DFT-PBEsol run on tetragonal ordered Ga0.5In0.5P0.75As0.25 (I-4m2, #119) finished: energy relative to the Cmm2 order = 12.49 meV/atom
DFT-HSE06 run on orthorhombic ordered In0.75Al0.25P0.5Sb0.5 (Amm2, #38) (remark: doubtful: it includes the strain energy of another functional's geometry) finished: energy relative to the Cmm2 order = 6.031 meV/atom
DFT-HSE06 run on V2MoO8 (C2) (remark: doubtful: it includes the strain energy of another functional's geometry) finished: energy relative to the Cmm2 order = 6.371 meV/atom